Calculated properties

Calculations on one Mn atom on free-standing pristine monolayer 1H-WSe2 with RPBE on r²SCAN+rVV10 geometries (remark: not checked against measurements; assumes that the spin changes freely) yield a through-sheet diffusion barrier from where the atom lands of 0.72 eV.